NdCo9Si2 (I41/amd): calculated and measured properties

Lattice constant a. Measurements give 9.794 Å (BaCd11-derived tetragonal, polycrystal, along a, X-ray diffraction). Calculations give 9.711 Å with PBE.

Lattice constant c. In the lab it is 6.328 Å (BaCd11-derived tetragonal, polycrystal, along c, X-ray diffraction). Calculations give 6.303 Å with PBE.